Compound & Space group & System & Functional & Remark & Result \\
\hline
L12 Ni3Sn & - & Zn incorporated on the Sn sublattice (Zn_Sn), 1/8 substitution & LDA & doubtful: it includes the strain energy of another functional's geometry & substitution energy 0.46 eV \\
GaAlSb2 & Pmm2 & neutral Al-on-Sb antisite (site 1 of 6), 24-atom cell, from the pure elements & r²SCAN+rVV10 & doubtful: it includes the strain energy of another functional's geometry & formation energy 2.16 eV \\